Simulation summary

DFT-PBEsol run on Ru5Co7 (P3m1), Ni substituting for Ru (site 4 of 5), 20% Ni finished: density of states within about 0.4 eV of the Fermi energy = 1.186 states/eV per atom, spin polarization near the Fermi level = -16.20 %, total spin moment per cell = 9.274 μB, highest spin moment of any atom = 1.668 μB